Calculations on γ-Si3N4 [Fd-3m] with PET-OMAD-S (machine-learned potential) yield a structural energy difference relative to the P63/m form of 73.49 meV atom⁻¹.